r2SCAN ΔSCF on r2SCAN+rVV10 geometries predicts that a surface Ru atom (bonded to H and 9 Ru, and to Si of the adsorbate; 0.1 Å above the adsorbate-free surface's top heavy atom; one of 3 alike) beside reacted SiH4 (split into SiH (on Ru) and 3 × H (on Ru)) on clean (0001) surface of ruthenium (adsorbed at a surface density of 0.99 × 10¹⁴ per cm²) (remark: its lab check passed, but had no case like this; other products may be lower) has a BE(Ru 3d5/2) relative to the Fermi edge with single-line experimental calibration of 279.64 eV, a Ru 3d5/2 BE shift from the substrate signal of -0.36 eV, a Ru 3d5/2 BE shift from the substrate line (initial-state part only) of -0.37 eV and a Ru 3d5/2 core-level shift from the substrate line (final-state part only) of 0.01 eV.